Simulation summary

HISS gives a lead sesquioxide(001) slab (Pnma) (11.7 Å film) (remark: doubtful: it includes the strain energy of another functional's geometry) a surface energy of 0.54 J/m².
PET-OMAD-S (machine-learned potential) predicts that an Ir1 Y3(100) slab (Pnma) (7.2 Å film) has a surface energy of 1.21 J/m².
HSE06 gives the (10-10) surface of La3FeAl3Si2 (P-62m) (18.3 Å film) (remark: doubtful: it includes the strain energy of another functional's geometry) a surface energy of 1.07 J/m².
BLYP predicts that a P1 Pd1 Sc1(001) slab (Pnma) (14.9 Å film) (remark: doubtful: it includes the strain energy of another functional's geometry) has a surface energy of 1.28 J/m².
PBEsol predicts that an In1 Rh5 Ta4(110) slab (P4/mmm) (6.1 Å film) has a surface energy of 2.51 J/m².
r²SCAN predicts that the (11-20) surface of YNi2CuGa4 (R-3m) (4.1 Å film) has a surface energy of 1.29 J/m².
r²SCAN gives a Ca1 F6 Mn1(001) slab (Fm$\bar{3}$m) (4.0 Å film) a surface energy of 0.39 J/m².
LDA gives a Bi1 N2 Sc4 Sn1(11$\bar{2}$0) slab (P$\bar{6}$m2) (8.3 Å film) (remark: doubtful: it includes the strain energy of another functional's geometry) a surface energy of 1.55 J/m².
HSE06 predicts that an ordered Rb$_{0.2}$Na$_{0.8}$I(010) slab (C2/m) (4.6 Å film) has a surface energy of 0.14 J/m².
HSE06 predicts that the (001) surface of LaAu4 (I4/mmm) (4.8 Å film) (remark: doubtful: it includes the strain energy of another functional's geometry) has a surface energy of 0.83 J/m².
r2SCAN+SOC predicts that the (100) surface of BaPt4Si4 (I4/m) (12.7 Å film) (remark: doubtful: it includes the strain energy of another functional's geometry) has a surface energy of 1.28 J/m².
SCAN+rVV10 gives the (110) surface of RaO (Fm-3m) (10.0 Å film) (remark: doubtful: it includes the strain energy of another functional's geometry) a surface energy of 0.93 J/m².
HISS gives an Ag1 Au1 Pd1 Sn1(110) slab (F$\bar{4}$3m) (4.6 Å film) (remark: doubtful: it includes the strain energy of another functional's geometry) a surface energy of 0.79 J/m².
PBEsol gives the (010) surface of RuB (Immm) (4.9 Å film) a surface energy of 3.38 J/m².
r2SCAN+SOC predicts that the (101) surface of SrRh2Sn2 (I4/mmm) (4.1 Å film) has a surface energy of 1.13 J/m².
r²SCAN gives a Fe1 P1 Pd1(100) slab (P4/nmm) (5.4 Å film) a surface energy of 1.32 J/m².
r²SCAN gives a H6 Pt1 Sr2(110) slab (Cmce) (5.1 Å film) a surface energy of 0.64 J/m².
optB88-vdW gives an Ir3 Mg2 Zr1(010) slab (Cmmm) (13.4 Å film) (remark: doubtful: it includes the strain energy of another functional's geometry) a surface energy of 2.21 J/m².
r²SCAN predicts that an Au4 Ca1 In2 Mg1(11$\bar{2}$0) slab (R$\bar{3}$m) (11.9 Å film) has a surface energy of 0.76 J/m².
WC gives an Ag1 Ni3 Sn3(010) slab (Cm) (10.2 Å film) (remark: doubtful: it includes the strain energy of another functional's geometry) a surface energy of 1.33 J/m².
HSE06 predicts that the (10-11) surface of ScInO (R-3m) (8.9 Å film) (remark: doubtful: it includes the strain energy of another functional's geometry) has a surface energy of 0.78 J/m².
HSE12s gives the (10-10) surface of La3Ir2PtSn3 (P-62m) (6.5 Å film) (remark: doubtful: it includes the strain energy of another functional's geometry) a surface energy of 1.13 J/m².
PBEsol gives a hcp titanium(10$\bar{1}$1) slab (6.6 Å film) a surface energy of 2.13 J/m². In experiments on Ti (P63/mmc), the mean surface energy is 1.7 J/m².
r²SCAN gives a Co2 Sc2 Si1(100) slab (Immm) (3.8 Å film) a surface energy of 1.83 J/m².
WC gives a Cu1 Ga1 O1 S1(110) slab (P2$_{1}$/c) (8.9 Å film) (remark: doubtful: it includes the strain energy of another functional's geometry) a surface energy of 0.36 J/m².
PBEsol predicts that an Al3 Fe1 Sc4(110) slab (P4/mmm) (9.1 Å film) has a surface energy of 1.65 J/m².
PBEsol gives an Al2 Cs2 P2 S1(010) slab (C2/m) (9.9 Å film) a surface energy of 0.47 J/m².
LDA predicts that the (10-11) surface of Ag4In (R-3m) (7.7 Å film) (remark: doubtful: it includes the strain energy of another functional's geometry) has a surface energy of 0.89 J/m².
PBEsol+D3(BJ) gives an Al1 N1 O2 Zn2(100) slab (Cmc2$_{1}$) (14.2 Å film) (remark: doubtful: it includes the strain energy of another functional's geometry) a surface energy of 1.40 J/m².
WC gives an Al1 O4 W1(100) slab (Cmmm) (15.9 Å film) (remark: doubtful: it includes the strain energy of another functional's geometry) a surface energy of 2.55 J/m².
mBEEF gives the (001) surface of ScAgTe2 (P-421m) (4.6 Å film) (remark: doubtful: it includes the strain energy of another functional's geometry) a surface energy of 0.10 J/m².
PET-MAD-S 1.6 (machine-learned potential) gives an Al2 N1 P1(010) slab (Cm) (10.4 Å film) a surface energy of 0.99 J/m².